First-principles data

r2SCAN+rVV10 predicts that the reaction CH3* → CH2* + H* (decomposition of an adsorbed fragment; the group's H moves to a surface Si atom that is bonded to its site, and its C atom bonds to a surface Si atom that is bonded to its site) at neighbouring atoms of two dimers in one row (Si-CH3 and Si-H) on otherwise clean Si(001)-2×1 (2.36 nm² cell) (remark: a state with two lone dangling bonds may have a lower, spin-polarized form) has a zero-point correction to the reaction energy of -0.07 eV.

r2SCAN+rVV10 gives the etch step (*Si)3CH + F2(g) → (*Si)2CHF + *SiF (F2 breaking the C-Si back bond) on H/4H-SiC(000-1) at a coverage of one H on every surface C site (0.98 nm² supercell) (remark: on the hexagonally stacked one of this polytype's two terraces) a zero-point energy correction to the reaction energy relative to the separated reactants of 0.08 eV.

r2SCAN+rVV10 predicts that the reaction O-H* + O-AlH2(NEtMe2)* → (O)2AlH(NEtMe2)* + H2 (later ligand exchange; following O-H* + AlH3(NEtMe2) → O-AlH2(NEtMe2)* + H2; the grafted Al is bonded to one O and one OH of the surface) on hydroxylated α-Al2O3(0001), with 15.3 bridging OH per nm² (1.37 nm² surface cell) (remark: the product probably has a lower form) has a zero-point correction to ΔE_rxn to the separated products of -0.25 eV.

r2SCAN+rVV10 gives the reaction Cl* + H* → HCl(g) (recombinative desorption) at neighbouring atoms of two dimers in one row (Ge-Cl and Sn-H) on otherwise H-terminated Ge(001)-(2×1) (surface cell area 2.56 nm²) a change in the reaction energy on including ZPE, with the products fully separated of -0.04 eV.

r2SCAN+rVV10 gives the reaction Al-N + H2S → Al-SH + H-N of one molecule with one Al-N bond in a-AlN (one typical site: 1.9 Å bond, attacked Al with 4 N neighbors, leaving N with 4 Al neighbors, angles to the bond 112°, 116° and 121°) (remark: a learned potential made the glass; other bonds change too; the molecule falls apart with no barrier; the attacked bond doesn't fully break) a ΔZPE of reaction (vs. free molecule + bare glass) of 0.21 eV.

r2SCAN+rVV10 predicts that the reaction Ga-O + CH3OH → Ga-OCH3 + H-O of one molecule with one Ga-O bond in a-InGaZnO4 (at one 1.85 Å bond picked as typical, with the attacked Ga bonded to 4 O, and the leaving O to 1 Ga, 1 Zn and 1 In at angles of 112° and 119° to the bond) (remark: a learned potential made the glass; other bonds change too; the molecule falls apart with no barrier; the attacked bond doesn't fully break) has a ΔZPE of reaction (vs. free molecule + bare glass) of 0.15 eV.

r2SCAN+rVV10 gives the reaction GeH3* → GeH2* + H* (decomposition of an adsorbed fragment; the group's H moves to a surface Si atom that is three or more bonds from its site, and its Ge atom bonds to a surface Ge atom that is two bonds from its site) at the two atoms of one dimer (Si-GeH3 and Si-H) on otherwise clean pseudomorphic Si0.5Ge0.5(001)-2×1 on Si (−2.0% in-plane strain) (surface cell area 2.36 nm²) (remark: a state with two lone dangling bonds may have a lower, spin-polarized form; one random arrangement of the alloy; the reference surface relaxed to a lower form) a difference in zero-point energy between products and reactants (products minus reactants) of 0.01 eV.

r2SCAN+rVV10 predicts that the reaction I* + H* → HI(g) (recombinative desorption) at two neighbouring top atoms (Ge-I and Ge-H) on H-terminated Ge(111) except at the reaction site (surface cell area 1.25 nm²) has a change in the reaction energy on including ZPE, with the products fully separated of -0.09 eV.